Simulation summary

OH/H-terminated Si(100)-(2×1) (one of each per dimer, all OH on the same side of the dimer row), band of the Si-O stretch of OH bonded to Si (4 modes per cell), simulation cell of 1.2 nm² by DFT-PBEsol (remark: not checked against measurements; rough, from few k-points) -> IR band intensity per simulation cell (sum over both field directions parallel to the surface) 310 km/mol